Crystal  Case  Functional  Remark  q (stable for all EF in the 4H-SiC gap) [e]
C dangling bond (backed by three Si) with added OH near the interface of SiO2 on the polar faces of 4H-SiC  distance from interface 2 1.0 Å, within 4H-SiC, (000-1) C-face in contact with SiO2  HSE  one site in one model; shallow levels aren't counted; a lower structure may be missing  0.00